{"compound": "Mg₃WO₆", "space_group": "R3", "method": "r2SCAN meta-GGA", "calculated E_gap [eV]": 3.75}
{"compound": "SrAl₃", "space_group": "P6₃/mmc", "method": "r2SCAN meta-GGA", "calculated E_gap [eV]": 0.00}